First-principles data

Compound & Symmetry & Method & Resistivity × MFP, worst axis [×10⁻¹⁶ Ω m²] \\
\hline
Sc$_{8}$P$_{3}$OS$_{3}$ & R-3m, No. 166 & r²SCAN & 32.3 \\